First-principles data

r2SCAN gives Ga at the coincidence interface of Mo(110) with bcc Ta(110) (one solute atom per 0.63 nm², matched at 9:8 surface cells, rotated by 19.5°, Ta strained by 1.1% and 1.1%) (remark: this method missed its lab check; an idealized interface, with no sites tried inside the Ta; an atom of the conductor has entered the other material) a Rice-Wang change in cleavage work per impurity atom (negative when embrittling), impurity left on the Ta side of the cleaved interface of -1.07 eV and a change in the Griffith work of interfacial separation due to the solute (solute on the Ta fracture surface) of -0.27 J/m^2.
PBEsol gives interstitial O at the coincidence interface of Al-terminated θ-CuAl2(001) with Ta-terminated WC-type TaN(0001) (one solute atom per 1.08 nm², matched at 3:15 surface cells, rotated by 15°, TaN strained by 0.1% and -3.7%) (remark: the same calculation in r2SCAN missed its lab check; an idealized interface, with no sites tried inside the TaN; the conductor would break within itself first; the fracture surfaces are metastable) a Rice-Wang change in work of separation per solute atom, solute on the TaN fracture surface (negative if embrittling) of -1.01 eV.